{"compound": "Al2Ga4SeS5", "space_group": "Cm", "method": "r2SCAN+D3(BJ)", "remark": "doubtful", "me* [mₑ]": 0.49}
{"compound": "orthorhombic Ba2PbSrO4", "space_group": "Cmmm", "method": "r2SCAN+rVV10", "remark": "doubtful: the cell and its end members may not have kept one structure", "mixing energy relative to Ba3SrO4 and Pb3SrO4 in the Cmmm structure [meV per atom]": 3.698}
{"compound": "monoclinic Co2Pt4CuAl", "space_group": "Cm", "method": "GGA-PBEsol", "remark": "without LO-TO splitting", "ω_max(Γ) [cm⁻¹]": 349}
{"compound": "Hg2Al3GaSe4Te4", "space_group": "C2", "method": "PET-OMAD-S (machine-learned potential)", "enthalpy of formation [eV per atom]": -0.46}